Calculated properties

* TiRuIrAl (P4mm, no. 99), +1.5% uniaxial strain along [001]: PET-MAD-S 1.6 (machine-learned potential) lowest optical phonon at the zone centre (negative if imaginary) 125.9 cm⁻¹
* BeGeCTe (R3m, no. 160): DFT-LDA (remark: doubtful: it includes the strain energy of another functional's geometry) formation energy 0.71 eV/atom
* BaAg2SnSe4 (I222, no. 23), -1.5% uniaxial strain along [001]: MACE-MPA-0+D3(BJ) (machine-learned potential) energy relative to the unstrained cell 0.578 meV/atom, uniaxial stress, positive in tension -0.463 GPa
* CuC5As3H4S (P21, no. 4), at 4 GPa: HSEsol calculated band gap 0.00 eV
* In5PAs4 (I-4m2, no. 119): DFT-LDA formation energy -0.21 eV/atom
* alpha-germanium monotelluride (R3m, no. 160), at 6 GPa: GGA-PBEsol lowest optical phonon at the zone centre (negative if imaginary) 63.18 cm⁻¹
* Nb2WCN2 (P3m1, no. 156), -1.6% uniaxial strain along [0001]: GGA-PBE volume 10.7 Å³/atom
* SrCoNO2 (P4/mmm, no. 123): WC magnetic moment 0.11 μB/atom
* Ga8N5As3 (P3m1, no. 156): GGA-PBE (remark: doubtful: it includes the strain energy of another functional's geometry) formation energy 0.15 eV/atom
* Li2TaNbO6 (R3, no. 146): GGA-PBEsol (remark: doubtful) electron effective mass 2.46 m_e
* ScInN2 (P3m1), -3% biaxial strain in the (0001) plane: revPBE+D3(BJ)-ATM volume 14.5 Å³/atom
* CaYGaO4 (I4mm, no. 107): GGA-PBE volume 12.3 Å³/atom
* spinel cadmium aluminate (Fd-3m, no. 227): GLLB-SC (remark: doubtful) hole mass (harmonic mean over directions) 0.897 m_e
* NbWV2O8 (P2/m, no. 10), +1% uniaxial strain along [100]: GGA-PBE lattice constant a 4.795 Å, lattice constant b 2.931 Å, lattice constant c 9.436 Å, density 6.345 g/cm³, mean distance to the nearest neighbour 1.973 Å, shortest distance from V to its first shell of neighbours 1.960 Å
* Fe4Pt (I4/mmm): GGA-PBEsol (remark: doubtful) density of states within about 0.2 eV of the Fermi level 1.064 states/eV per atom, spin polarisation near the Fermi level -47.09 %
* PMnO3 (P4mm, no. 99), at 5 GPa: CHGNet 0.3.0 (machine-learned potential) (remark: doubtful: it relaxed to a cell whose proportions differ from the given one's by over 8%) volume 11.5 Å³/atom
* NbWS4 (P-6m2), on the lattice of NbWSe4: rVV10 bulk modulus 23 GPa
* ZnBC (P-6m2, no. 187): GGA-PBEsol density of states within about 0.2 eV of the Fermi level 0.274 states/eV per atom
* GeSb2SeTe3 (R3m): optB88-vdW volume 31.5 Å³/atom
* cubic perovskite CsHgF3 (Pm-3m): GGA-PBE calculated band gap 0.64 eV
* Cd3Hg2S3Se2 (R3m, no. 160), -1.5% biaxial strain in the (0001) plane: GGA-PBE (remark: without LO-TO splitting) highest zone-center phonon 273 cm-1
* CeO2 (cerium dioxide) (I41/amd, no. 141): GGA-PBEsol energy relative to the fluorite structure 198.8 meV/atom
* WGeSi (Cm, no. 8): PW91 density of states within about 0.2 eV of the Fermi level 0.144 states/eV per atom
* alpha′-Ag3In (Pm-3m): r2SCAN meta-GGA bulk modulus 91 GPa